First-principles data

wet-etch step in which aqueous HF cleaves the Si-H bond on silicon (modeled as the cluster Si(SiH3)2(OH)-H), 1 M etchant, 3 more waters treated explicitly, associative channel; ωB97M-V/SMD//B3LYP-D4 (remark: this method missed its lab check); largest free energy barrier at 25 °C measured from the reactants or any preceding minimum: 65.5 kJ mol⁻¹; log10 of the per-bond transition state theory rate in s⁻¹ at 25 °C in 1 M etchant: 1.3; log10 of the dilute-limit bimolecular TST rate constant per bond in M⁻¹ s⁻¹ at 25 °C: 1.3
breaking of the germanium-germanium bond in Ge(GeH3)2(OH)-GeH3 (a molecular model of germanium) by the OH⁻ ion in water, 1 M etchant, 3 more waters treated explicitly, associative channel; r²SCAN-D4/SMD//B3LYP-D4 (remark: this method missed its lab check; ωB97M-V's barriers for Ge and SiGe are far above those from measured etch rates); largest free energy barrier at 25 °C measured from the reactants or any preceding minimum: 69.0 kJ mol⁻¹; log10 of the per-bond transition state theory rate in s⁻¹ at 25 °C in 1 M etchant: 0.7
the aqueous cleavage of the Si-N bond of Si(OPO(OH)2)(OH)2-NHSiH3 (a cluster model of nitride in phosphoric acid) by acid hydrolysis with H3O⁺, 3 further explicit waters, etchant at 1 mol/L, associative path; r²SCAN-D4/SMD//B3LYP-D4 (remark: this method missed its lab check; ωB97M-V's Si-N barriers are far below those from measured etch rates); largest free energy barrier at 25 °C measured from the reactants or any preceding minimum: 18.9 kJ mol⁻¹; log10 of the per-bond transition state theory rate in s⁻¹ at 25 °C in 1 M etchant: 9.5
the aqueous cleavage of the Si-O bond of Si(OH)2(O⁻)-OSiH3 (a cluster model of SiO2 in an alkali) by acid hydrolysis with H3O⁺, 3 further explicit waters, etchant at 1 mol/L, associative path; DLPNO-CCSD(T)/CBS//B3LYP-D4 plus ωB97M-V/SMD solvation (remark: this method missed its lab check); largest free energy barrier at 25 °C measured from the reactants or any preceding minimum: 83.0 kJ mol⁻¹; log10 of the per-bond transition state theory rate in s⁻¹ at 25 °C in 1 M etchant: -1.8
aq. HO2⁻ oxidation of Si(SiH3)2(OH)-SiH3 (Si-Si bond, Si cluster model), 1 further explicit water, etchant at 1 mol/L, an alternative to the lowest path found, multistep oxidation; ωB97M-V/C-PCM//B3LYP-D4 (remark: this method missed its lab check; the vibrations don't confirm a saddle; with so few waters the separated reactants lie too high, so the etchant seems too reactive); largest free energy barrier at 25 °C measured from the reactants or any preceding minimum: 41.0 kJ mol⁻¹
the aqueous cleavage of the B-O bond of B(OH)2-OSi(OH)3 (a cluster model of borosilicate glass) by water (helped by H2PO4⁻), 3 further explicit waters, etchant at 1 mol/L, associative path; LC-ωPBE-D3(BJ)/SMD//B3LYP-D4 (remark: this method missed its lab check); largest free energy barrier at 25 °C measured from the reactants or any preceding minimum: 26.5 kJ mol⁻¹; log10 of the per-bond transition state theory rate in s⁻¹ at 25 °C in 1 M etchant: 8.1
Si–Si bond cleavage by water in the Si cluster model Si(SiH3)(OH)F-SiH3 in the aqueous phase, extra explicit H2O: 3, medium: pure water, path: associative, not the lowest found; ωB97M-V/SMD//B3LYP-D4 (remark: this method missed its lab check); largest free energy barrier at 25 °C measured from the reactants or any preceding minimum: 82.6 kJ mol⁻¹
the aqueous cleavage of the In-O bond of In(OH)2(H2O)-OZn(OH)(H2O)2 (a cluster model of an oxide of In, Ga, Zn or Sn, such as IGZO or ITO) by HF with H3O⁺, 3 further explicit waters, etchant at 1 mol/L, its parts already together, a path on which the metal first binds the new group; LC-ωPBE-D3(BJ)/SMD//B3LYP-D4 (remark: this method missed its lab check; the metal has fewer neighbors than in many solids, so may react far more easily than its film; the metal may hold too few waters; ωB97M-V's barriers on metals are below measured ones; forms with a further bridge, which can be much lower, were left out); largest free energy barrier at 25 °C measured from the reactants or any preceding minimum: 42.8 kJ mol⁻¹; log10 of the pseudo-first-order Eyring rate constant per bond in s⁻¹ at 25 °C and 1 mol/L preassociated etchant: 5.3
hydrolytic Si–O bond scission by water alone in aqueous Si(OH)3-OAl(OH)2(H2O) (a molecular model of aluminum silicate), extra explicit H2O: 3, medium: pure water, path: associative, not the lowest found; ωB97M-V/SMD//B3LYP-D4 (remark: this method missed its lab check; the metal has fewer neighbors than in many solids, so may react far more easily than its film; the metal may hold too few waters; forms with a further bridge, which can be much lower, were left out); largest free energy barrier at 25 °C measured from the reactants or any preceding minimum: 85.9 kJ mol⁻¹
aqueous oxidation of the Si-Si bond of SiF-Si under the dimer of a nine-atom cage cut from Si(100) and capped with H (a cluster model of silicon) by peracetic acid, multistep oxidation in 1 M etchant with 3 extra explicit solvent waters; LC-ωPBE-D3(BJ)/SMD//B3LYP-D4 (remark: this method missed its lab check); largest free energy barrier at 25 °C measured from the reactants or any preceding minimum: 86.4 kJ mol⁻¹; log10 of the per-bond transition state theory rate in s⁻¹ at 25 °C in 1 M etchant: -2.3
aqueous Si–N bond cleavage in SiF3-NHSiH3 (Si3N4 cluster model) by H2O with the assistance of NH3, associative alternative to the lowest reaction path identified, at 1 M etchant with 3 more explicit waters; r²SCAN-D4/SMD//B3LYP-D4 (remark: this method missed its lab check; the vibrations don't confirm a saddle; ωB97M-V's Si-N barriers are far below those from measured etch rates); largest free energy barrier at 25 °C measured from the reactants or any preceding minimum: 25.8 kJ mol⁻¹
reaction of the F⁻ anion with the silicon nitride model compound Si(NHSiH3)(NH2)2-NH2 to break the Si–N bond under aqueous conditions, 1 M etchant, 3 more waters treated explicitly, associative channel; DLPNO-CCSD(T)/CBS//B3LYP-D4 plus ωB97M-V/SMD solvation (remark: this method missed its lab check; ωB97M-V's Si-N barriers are far below those from measured etch rates); largest free energy barrier at 25 °C measured from the reactants or any preceding minimum: 77.0 kJ mol⁻¹; log10 of the per-bond transition state theory rate in s⁻¹ at 25 °C in 1 M etchant: -0.7
Si–O bond cleavage in Si(OH)F2-OSiH3 (SiO2 cluster model) by HF2⁻ and NH4⁺ in aqueous solution, associative reaction path, 1 M etchant as a preformed complex, 3 added explicit waters; PBE0-D3(BJ)/SMD//B3LYP-D4 (remark: this method missed its lab check); largest free energy barrier at 25 °C measured from the reactants or any preceding minimum: 47.3 kJ mol⁻¹; log10 of the pseudo-first-order Eyring rate constant per bond in s⁻¹ at 25 °C and 1 mol/L preassociated etchant: 4.5
aqueous-phase oxidation of SiH2(GeH3)-GeH3 (a cluster representing SiGe) at the Si-Ge bond by the HO2⁻ ion, multistep oxidation in 1 M etchant with 3 extra explicit solvent waters; ωB97M-V/SMD//B3LYP-D4 (remark: this method missed its lab check; ωB97M-V's barriers for Ge and SiGe are far above those from measured etch rates); largest free energy barrier at 25 °C measured from the reactants or any preceding minimum: 57.0 kJ mol⁻¹; log10 of the per-bond transition state theory rate in s⁻¹ at 25 °C in 1 M etchant: 2.8; log10 of the dilute-limit bimolecular TST rate constant per bond in M⁻¹ s⁻¹ at 25 °C: 2.8
H2PO4⁻-mediated Si–N bond breaking in the Si(NH2)2(OH)-NHSiH3 cluster model of silicon nitride in water, 1 M etchant, 3 more waters treated explicitly, associative channel; r²SCAN-D4/SMD//B3LYP-D4 (remark: this method missed its lab check; ωB97M-V's Si-N barriers are far below those from measured etch rates); largest free energy barrier at 25 °C measured from the reactants or any preceding minimum: 33.3 kJ mol⁻¹; log10 of the per-bond transition state theory rate in s⁻¹ at 25 °C in 1 M etchant: 7.0
hydrolytic cleavage of the silicon–oxygen bond of the SiO2 model compound Si(OSiH3)2(OH)-OSiH3 facilitated by aqueous NH3, 1 M etchant, 3 more waters treated explicitly, associative channel; LC-ωPBE-D3(BJ)/SMD//B3LYP-D4 (remark: this method missed its lab check); largest free energy barrier at 25 °C measured from the reactants or any preceding minimum: 59.0 kJ mol⁻¹; log10 of the per-bond transition state theory rate in s⁻¹ at 25 °C in 1 M etchant: 2.5
Si–Si scission by aqueous HF/CH3COOH in SiH2(SiH3)-SiH3 (Si cluster model), associative reaction path, 1 M etchant as a preformed complex, 3 added explicit waters; ωB97M-V/C-PCM//B3LYP-D4 (remark: this method missed its lab check); largest free energy barrier at 25 °C measured from the reactants or any preceding minimum: 113.1 kJ mol⁻¹; log10 of the pseudo-first-order Eyring rate constant per bond in s⁻¹ at 25 °C and 1 mol/L preassociated etchant: -7.0
wet-chemical Si-Si bond oxidation by aqueous peracetic acid in a SiH2(OH)-SiH2SiH3 cluster representing silicon, multistep oxidation in 1 M etchant with 3 extra explicit solvent waters; ωB97M-V/SMD//B3LYP-D4 (remark: this method missed its lab check); largest free energy barrier at 25 °C measured from the reactants or any preceding minimum: 85.3 kJ mol⁻¹; log10 of the per-bond transition state theory rate in s⁻¹ at 25 °C in 1 M etchant: -2.1; log10 of the dilute-limit bimolecular TST rate constant per bond in M⁻¹ s⁻¹ at 25 °C: -2.1
hydrolytic scission by liquid water of the silicon–nitrogen bond in SiH2(NH2)-NHSiH3 (a cluster representing hydrogen-rich nitride or polysilazane), associative mechanism, in pure water, 3 extra water molecules treated explicitly; ωB97M-V/SMD//B3LYP-D4 (remark: this method missed its lab check; ωB97M-V's Si-N barriers are far below those from measured etch rates); largest free energy barrier at 25 °C measured from the reactants or any preceding minimum: 82.6 kJ mol⁻¹; log₁₀(k_TST/s⁻¹) per bond (pure H₂O, 25 °C): -1.7
the aqueous cleavage of the Ga-As bond of Ga(OH)2(H2O)-AsH2 (a cluster model of GaAs) by acid hydrolysis with H3O⁺, 4 further explicit waters, etchant at 1 mol/L, hydrolysis; r²SCAN-D4/SMD//B3LYP-D4 (remark: this method missed its lab check; the metal has fewer neighbors than in many solids, so may react far more easily than its film; the metal may hold too few waters; ωB97M-V's barriers on metals are below measured ones); largest free energy barrier at 25 °C measured from the reactants or any preceding minimum: 62.3 kJ mol⁻¹; log10 of the per-bond transition state theory rate in s⁻¹ at 25 °C in 1 M etchant: 1.9
hydrolysis of the Si–Ge bond in the SiGe cluster model Si(SiH3)2(OH)-GeH3 by H2O in aqueous solution, adduct-free direct route in pure H₂O, 3 explicit waters in addition to the reactants; r²SCAN-D4/SMD//B3LYP-D4 (remark: this method missed its lab check; ωB97M-V's barriers for Ge and SiGe are far above those from measured etch rates); largest free energy barrier at 25 °C measured from the reactants or any preceding minimum: 65.7 kJ mol⁻¹; log₁₀(k_TST/s⁻¹) per bond (pure H₂O, 25 °C): 1.3
OH⁻-mediated Si–N bond breaking in the SiH(OH)2-NHSiH3 cluster model of silicon nitride in water, 1 M etchant, 3 more waters treated explicitly, associative channel; PBE0-D3(BJ)/SMD//B3LYP-D4 (remark: this method missed its lab check; ωB97M-V's Si-N barriers are far below those from measured etch rates); largest free energy barrier at 25 °C measured from the reactants or any preceding minimum: 50.5 kJ mol⁻¹; log10 of the per-bond transition state theory rate in s⁻¹ at 25 °C in 1 M etchant: 3.9
aqueous cleavage of the Si-O bond of Si(CH3)(OH)2-OSiH3 (a cluster model of a low-k organosilicate) by HO2⁻ (keeping its O-O bond), 1 M etchant, 3 more waters treated explicitly, associative channel; LC-ωPBE-D3(BJ)/SMD//B3LYP-D4 (remark: this method missed its lab check); largest free energy barrier at 25 °C measured from the reactants or any preceding minimum: 65.9 kJ mol⁻¹; log10 of the per-bond transition state theory rate in s⁻¹ at 25 °C in 1 M etchant: 1.3
oxidative attack of H2SO5 on the Si–Si bond of Si(SiH3)(OH)2–SiH3 (a cluster representing silicon) in water, 3 additional explicit water molecules, 1 M preassociated etchant, single-step oxidation; ωB97M-V/C-PCM//B3LYP-D4 (remark: this method missed its lab check; B3LYP-D4 and ωB97M-V disagree, so the saddle may be misplaced); largest free energy barrier at 25 °C measured from the reactants or any preceding minimum: 122.0 kJ mol⁻¹; log10 of the pseudo-first-order Eyring rate constant per bond in s⁻¹ at 25 °C and 1 mol/L preassociated etchant: -8.6